Formula & Space group & Case & Functional & Result \\
\hline
zircon-type HfSiO$_4$ & - & F-vacancy pair (F$_{O}$–V$_{O}$), charge -1, Cs symmetry, atom: the defect's F, with 2 Hf, 1 O and 1 Si as neighbours & RPBE at r2SCAN's lattice & Einstein frequency along the stiffest axis (all other atoms fixed) 428 1/cm \\
4H-SiC & - & P-vacancy pair (P$_{Si}$–V$_{Si}$), 4H polytype, charge -2, C1 but nearly Cs symmetry, atom: the defect's P, with 4 C as neighbours & r2SCAN meta-GGA & Einstein frequency along the stiffest axis (all other atoms fixed) 589 1/cm; Einstein-oscillator wavenumber ν̃_E for one atom vibrating along its second-stiffest axis in an otherwise rigid lattice 502 1/cm; Einstein wavenumber along the softest principal axis (all other atoms fixed) 468 1/cm \\
HfZrO$_4$ & Pc & N-Y pair (N$_{O}$–Y$_{Hf}$), polar orthorhombic phase, Hf and Zr in alternate (001) planes, charge +2, at a 3-fold site of O, C1 symmetry, atom: the defect's N, with 2 O and 2 Zr as neighbours & r2SCAN meta-GGA & Einstein frequency along the stiffest axis (all other atoms fixed) 804 1/cm; Einstein-oscillator wavenumber ν̃_E for one atom vibrating along its second-stiffest axis in an otherwise rigid lattice 580 1/cm; Einstein wavenumber along the softest principal axis (all other atoms fixed) 541 1/cm \\
wurtzite GaN & - & F-Ge pair (F$_{N}$–Ge$_{Ga}$), charge +1, Cs symmetry, atom: the defect's F, with 3 Ga as neighbours & RPBE at r2SCAN's lattice & Einstein frequency along the stiffest axis (all other atoms fixed) 337 1/cm \\